{"compound": "orthorhombic MgSiO3", "space_group": "#44", "observed": "MgSiO3 (enstatite, Pbca): formation enthalpy = -1550 kJ/mol (298 K)", "method": "MS2", "remark": "doubtful: it includes the strain energy of another functional's geometry", "energy of formation [eV per atom]": -2.8}
{"compound": "trigonal iron aluminum gallium fluoride (FeAlGaF9)", "space_group": "#156", "method": "PBE", "energy of formation [eV per atom]": -2.7}
{"compound": "monoclinic Nb3S2O2", "space_group": "#6", "method": "SevenNet-l3i5 (machine-learned potential)", "energy of formation [eV per atom]": -1.5}
{"compound": "Hf4ZrN5", "space_group": "I4/mmm", "method": "LDA", "remark": "doubtful: it includes the strain energy of another functional's geometry", "energy of formation [eV per atom]": -2.4}
{"compound": "Sc3In2N5", "space_group": "C2/m", "method": "PBEsol", "energy of formation [eV per atom]": -1.1}
{"compound": "monoclinic lithium gallium aluminum sulfide (Li3Ga2AlS6)", "space_group": "#12", "method": "SevenNet-0 (machine-learned potential)", "energy of formation [eV per atom]": -1.0}
{"compound": "TaMoTe2Se2", "system": "atomically thin sheet", "method": "PBEsol+SOC", "remark": "doubtful: it includes the strain energy of another functional's geometry", "energy of formation [eV per atom]": -0.5}
{"compound": "tetragonal chromium molybdenum oxide (CrMoO6)", "space_group": "#103", "method": "LDA", "remark": "doubtful: it includes the strain energy of another functional's geometry", "energy of formation [eV per atom]": -2.0}